Computed values

crystal, symmetry, system, functional, result
NaLaRuH6, F-43m, -, DFT (r2SCAN), static k value 12
HfZrPtS6, "Cm, no. 8", constrained to the HfZrPtSe6 lattice, hybrid DFT (HSE06), calculated direct band gap 2.145 eV